Crystal & Symmetry & Theory & Reflectivity at 450 nm [%] & Reflectivity at 550 nm [%] & Reflectivity at 633 nm [%] & Reflectivity at 650 nm [%] \\
\hline
SrLaPd₄In₂ & P6̄m2 & DFT (r2SCAN) & 41 & 43 & 59 & 62 \\
Sc4NiCu2Zn & R-3m & DFT (r2SCAN) & 37 & 40 & 41 & 42 \\